Computed values

| crystal | space group | method | remark | energy of mixing from CsNiCl3 and CsCoCl3 in the P63/mmc structure [meV/atom] |
|---|---|---|---|---|
| Cs2CoNiCl6 | P-3m1, No. 164 | optB88-vdW | doubtful: it includes the strain energy of another functional's geometry | -0.358 |